Computed values

compound, system, functional, remark, initial-state oxygen 1s core-electron binding energy minus its mean value in the film without defects [eV], "initial-state contribution to the O 1s binding energy shift, referenced to the same atom with no defect present [eV]"
amorphous In-Ga oxide (In:Ga = 1:5), "O atom (bonded to 1 In and 2 Ga; 3.07 Å from the defect) at an O vacancy with two H 4.2 and 7.2 Å away (charge +2; as one H on metal and a hydroxyl; the missing O was bonded to 3 Ga; the metals nearest to the vacant site are Ga at 1.9 Å, Ga at 2.2 Å, Ga at 2.3 Å, Ga at 3.0 Å and Ga at 3.0 Å)", r²SCAN, "not checked against measurements; a learned potential made the glass; without the cell's charged background, about 0.2 eV higher per unit of positive charge; with the core hole its sign may differ", 0.28, 0.64
"indium gallium oxide (amorphous, 1 In per 1 Ga)", "O atom (bonded to 1 In and 2 Ga; 3.72 Å from the defect) at interstitial H (charge +1; as a hydroxyl; nearest metals Ga at 2.4 Å, Ga at 2.4 Å, In at 2.8 Å, In at 2.9 Å and Ga at 3.0 Å)", r²SCAN, "not checked against measurements; a learned potential made the glass; includes a lasting rearrangement of the glass; without the cell's charged background, about 0.2 eV higher per unit of positive charge; with the core hole its sign may differ", 0.22, 0.11